Calculated properties

Q: What does r²SCAN+rVV10 give for wurtzite Al0.67Sc0.33N with Si on 2.08% of the cation sites and C on 2.08% of the anion sites (stress-free, one quasi-random Al31Sc16SiCN47 cell, single domain)?
A: The electronic (clamped-ion) part of the piezoelectric coefficient e33 is -0.50 C m⁻², the ionic contribution to the piezoelectric coefficient e33 is 3.06 C m⁻² and the C33 at fixed internal atomic coordinates is 365 GPa.

Q: What does r²SCAN+rVV10 give for TiO2 (anatase, 16 f.u.) with Ti partially replaced by 1 Sr and 2 Ta (lowest-energy configuration found, zero stress, space group C2) (remark: not checked against measurements)?
A: The calculated band gap is 2.23 eV.

Q: What does r²SCAN on r²SCAN+rVV10 geometries give for a surface Si atom (bonded to 3 O, and to S of the adsorbate; 1.3 Å below the adsorbate-free surface's top heavy atom) beside adsorbed atomic S on a-SiO2 with OH coverage of 4.1 nm⁻² (surface coverage 0.69 nm⁻²) (remark: one small patch, and a learned potential made the glass; the surface is metastable, as it has a lower form; a bond of the surface opens)?
A: The ground-state partial charge on Si from Bader analysis is 3.10 e and the final-state Bader charge of Si, including the core-hole charge is 2.87 e.

Task: estimate the r²SCAN+rVV10 + harmonic transition-state theory on rescaled r²SCAN geometries and vibrations result for H_i diffusion in RhAl (Pm-3m, no. 221) (over-barrier hopping only) (remark: not checked against measurements).
Answer: log10 of the diffusion coefficient in m²/s at 100 °C -11.5, log10 of the diffusion coefficient in m²/s at 400 °C -9.3, log10 of the diffusion coefficient in m²/s at 800 °C -8.3, Arrhenius activation energy Ea of diffusion at 400 °C 0.36 eV and base-10 logarithm of the Arrhenius prefactor for diffusion in m²/s at 400 °C -6.6

Task: estimate the r²SCAN-D4/SMD//B3LYP-D4 with no outer waters result for the aqueous conversion of [Ni(NH3)(OH)(H2O)4]⁺ (octahedral, triplet) to [Ni(NH3)(OH)(H2O)3]⁺ (square pyramidal, triplet) (balanced by liquid water) (remark: not checked against measurements).
Answer: ΔG°(25 °C) 9.9 kJ mol⁻¹

Task: estimate the ωB97M-V//ωB97X-D3(BJ) result for bond cleavage in gaseous SeOF3⁻ yielding SeOF2⁻ and a neutral F atom (remark: not checked against measurements).
Answer: dissociation energy at 0 K 3.97 eV

Task: estimate the DD-PBE0 on HSE06 geometries result for a Mg dopant on a Zn site paired with a vacant Zn site in wurtzite ZnO (charge 0, spin 1, about C1 symmetry, nucleus: Zn with 4 O at 1.94 to 2.01 Å, 2.01 Å from the atom with the most spin) (remark: the isotropic part lacks core polarization).
Answer: ⁶⁷Zn isotropic hyperfine interaction A_iso -9.56 MHz and ⁶⁷Zn dipolar hyperfine coupling T (A∥ = a_iso + 2T) -0.94 MHz

Q: What does rev-vdW-DF2 give for the reaction Ti(CH3NCH2)(N(CH3)2)Cl2* → Ti(N(CH3)2)Cl2* + CH3NCH2* on Si-terminated C54-TiSi2(111) (remark: this method puts whole depositions too far uphill)?
A: The reaction energy with each species adsorbed separately is -0.37 eV.

Q: What does r²SCAN+rVV10//rev-vdW-DF2 give for the reaction RuH(PF2)2(PF3)2* → Ru(PF2)2(PF3)2* + H* on Ru(0001) (remark: the same calculation in rev-vdW-DF2 missed its lab check; a bond is so stretched that an adsorbate may be little more than its pieces)?
A: The ETS − EIS, with the adsorbed reactant as initial state is 0.04 eV.

Q: What does optB88-vdW//rev-vdW-DF2 give for the MoO2(C2H5)Cl/Mo(110) adsorption system (remark: the same calculation in rev-vdW-DF2 missed its lab check)?
A: The ΔE_form, energy zero set by solid Mo and CH4, HCl, H2O and H2 gases is -3.21 eV.

Task: estimate the HISS result for a vacant Hf site in HfO2 (Pca21, no. 29) (net magnetization 0 μB (q = 0), 1 μB (q = -1)) (remark: the same atoms are lower as another defect; a lower electronic state was found; the carrier changes its orbital on the way; one vibration describes it poorly; from an extrapolated curve; such barriers missed their lab check, and real ones can be far lower).
Answer: classical barrier for electron capture at charge state 0 (configuration-coordinate diagram) 0.01 eV

Task: estimate the HSE06 on r²SCAN+rVV10 geometries result for an unsupported (110) thin film of fluorite-structured CeO2 (Fm-3m) with 8 cation layers (NH groups replacing surface oxygen one for one, 2 per 42 Å² on each face) (remark: not checked against measurements; sensitive to the arrangement of H).
Answer: magnitude of the vacuum-level offset between the two faces 0.00 eV and ionisation energy change ΔIE from the bare film (bulk band-edge reference, two-face average) 0.09 eV

Task: estimate the rev-vdW-DF2//r²SCAN+rVV10 result for the reaction Al* + 3 F* + 3 H(Me2amd)(g) → Al vacancy + Al(Me2amd)3(g) + 3 HF(g) (Me2amd = N,N'-dimethylacetamidinate) at a top Al atom (originally bonded to 3 O and 3 F) on fluorinated α-Al2O3(0001), with 15.3 F per nm² (1.37 nm² cell) (remark: r2SCAN+rVV10 missed its lab check on which materials etch).
Answer: ΔE_rxn per atom removed (overall reaction) 4.93 eV

Q: What does HSE06 on r²SCAN geometries give for a Zn atom (bonded to 4 O at 1.88 to 2.06 Å) in amorphous In-Ga-Zn oxide (In:Ga:Zn = 1:1:2) (defect-free, quenched sample 1) (remark: such values missed their lab check; a learned potential made the glass)?
A: The C_Q(⁶⁷Zn) is 23.7 MHz.

Q: What does DFT (r2SCAN) give for an In atom (neighbours O at 2.08, 2.15, 2.16 and 2.19 Å; H at 1.85 Å; nearest metal Zn at 2.97 Å; 1.85 Å from the defect) at an O vacancy holding two H (charge +2; as one H on metal and a hydroxyl; the missing O was bonded to 2 In and 1 Zn; nearest metals Zn at 1.9 Å, In at 2.0 Å, In at 2.3 Å, In at 3.2 Å and In at 3.4 Å) in amorphous In-Zn-O with In:Zn = 1:1 (remark: not checked against measurements; a learned potential made the glass; without the cell's charged background, about 0.2 eV higher per unit of positive charge; with the core hole its sign may differ)?
A: The In 1s binding energy shift without final-state effects, relative to the In average in the defect-free film is 0.57 eV and the initial-state In 1s core-level binding energy shift relative to the same atom in the defect-free structure is 0.55 eV.

Q: What does PBE0-D4//rev-vdW-DF2 give for solid Ag(C8H23Si3)(C11H20N2) (C8H23Si3 has SMILES CC[Si-]([Si](C)(C)C)[Si](C)(C)C, C11H20N2 has SMILES CC(C)(C)n1[c-][n+](C(C)(C)C)cc1) (2 formula units per primitive cell of the P-1 molecular crystal) (remark: the same calculation in rev-vdW-DF2 missed its lab check on differences between like compounds; melting and decomposition are ignored; this method overstates metal-organics' vapor pressures, on average over tenfold; a very soft mode may overstate the entropy and pressure)?
A: The decadic logarithm of the saturation pressure p_sat in Pa at 25 °C is -3.7, the decadic logarithm of the saturation pressure p_sat in Pa at 125 °C is 2.2, the decadic logarithm of the saturation pressure p_sat in Pa at 175 °C is 4.1, the decadic logarithm of the saturation pressure p_sat in Pa at 225 °C is 5.6 and the T_sub(P_vap = 1 Torr) is 397 K.